Within PBEsol, from the optical spectrum, Ti<sub>5</sub>Al<sub>3</sub>C [P6<sub>3</sub>/mcm, no. 193] (wavelength: 633, thickness: 10) is found to have a plasma energy of the free electrons of 3.26 eV.